{"compound": "ordered GaSe0.75S1.25", "space_group": "No. 1", "method": "GLLB-SC", "electron effective mass m* [mₑ]": 0.32}
{"compound": "CaZrO3", "space_group": "No. 167", "method": "DFT (LDA)", "electron effective mass m* [mₑ]": 0.69}
{"compound": "Ba2LuO3Br", "space_group": "No. 129", "method": "DFT-PBEsol", "electron effective mass m* [mₑ]": 0.63}
{"compound": "PbPO2Br", "space_group": "No. 107", "method": "DFT-PBEsol", "electron effective mass m* [mₑ]": 0.53}
{"compound": "ordered SbSI0.75Cl0.25", "space_group": "No. 8", "method": "rVV10", "electron effective mass m* [mₑ]": 0.39}
{"compound": "NaCd2GaO4", "space_group": "I-42m", "method": "DFT-r2SCAN", "electron effective mass m* [mₑ]": 0.23}
{"compound": "CsScTe2", "space_group": "R-3m", "method": "DFT-r2SCAN", "electron effective mass m* [mₑ]": 0.58}
{"compound": "CaZn3O4", "space_group": "No. 221", "method": "DFT (LDA)", "electron effective mass m* [mₑ]": 0.18}